gas-phase reaction Sn(nBu)Cl3 → SnHCl3 + C4H8, C4H8: 1-butene
functional: CCSD(T)//PBE0-D3(BJ)
remark: not checked against measurements
ΔH(298 K) of reaction: 129.5 kJ mol⁻¹

Zn(C2H5)2 + OH → Zn(CH3CH)(C2H5) + H2O (abstraction, gas phase)
functional: PBE0-D3(BJ)//ωB97X-D3(BJ)
molar reaction enthalpy ΔrH at T = 298 K: -94.7 kJ mol⁻¹

the gas-phase ligand exchange VOCl3 + Si2H6 → VH(O)Cl2 + SiH3SiH2Cl
functional: ωB97M-V//ωB97X-D3(BJ)
remark: not checked against measurements
molar reaction enthalpy ΔrH at T = 298 K: 33.4 kJ mol⁻¹
reaction Gibbs free energy (T = 100 °C, p = 1 bar): 22.1 kJ mol⁻¹
reaction Gibbs free energy (T = 200 °C, p = 1 bar): 19.3 kJ mol⁻¹
reaction Gibbs free energy (T = 300 °C, p = 1 bar): 16.5 kJ mol⁻¹
reaction Gibbs free energy (T = 400 °C, p = 1 bar): 13.7 kJ mol⁻¹

gas-phase reaction MoHCp(CO)3 → MoHCp(CO)2 + CO
functional: PBE0-D3(BJ)
remark: the same calculation in ωB97M-V missed its lab check; a ground state's spin is unsure
enthalpy change for the reaction at 298 K: 231.5 kJ mol⁻¹
molar reaction entropy at 298 K, 1 bar: 153 J/(mol K)

gas-phase reaction IrHF2 → IrF + HF
functional: CCSD(T)//PBE0-D3(BJ)
remark: not checked against measurements; spin-orbit coupling is treated only roughly; the program warned about an electronic state
ΔH(298 K) of reaction: 238.7 kJ mol⁻¹

protolytic elimination of HF from NbF5 + H2O2 to form Nb(OOH)F4 in the gas phase
functional: PW6B95-D3(BJ)//ωB97X-D3(BJ)
remark: the same calculation in ωB97M-V missed its lab check on transition metals' reaction enthalpies
molar reaction enthalpy ΔrH at T = 298 K: 6.4 kJ mol⁻¹

gas-phase reaction Ta(nPr)Cl4 → TaHCl4 + propene
functional: ωB97M-V//PBE0-D3(BJ)
remark: not checked against measurements
ΔH(298 K) of reaction: 110.9 kJ mol⁻¹
Gibbs free energy of reaction at 298 K and 1 bar: 60 kJ mol⁻¹
Gibbs free energy of reaction at 500 K and 1 bar: 23 kJ mol⁻¹
Gibbs free energy of reaction at 700 K and 1 bar: -14 kJ mol⁻¹

the gas-phase reaction PH2(SH) → PH + H2S
functional: r²SCAN-D4//PBE0-D3(BJ)
remark: not checked against measurements
ΔH(298 K) of reaction: 217.1 kJ mol⁻¹